Calculated properties

1. 4H-SiC in P63mc, Er on C's site, 4H polytype, quasi-cubic (k) C site, charge +2, 1 unpaired electron, Er relaxed off the site: PBEsol (partly with r2SCAN force constants) + T-matrix (remark: not checked against measurements; the defect's scattering is probably a little low; a charged defect's resonance can depend on the cell's size; leaves out scattering by the defect's spin or reorientation; from a small supercell, whose images affect the defect strongly) minimum resonant phonon-scattering frequency, sharp or broad, from the phase shifts δ(ω) 1.9 THz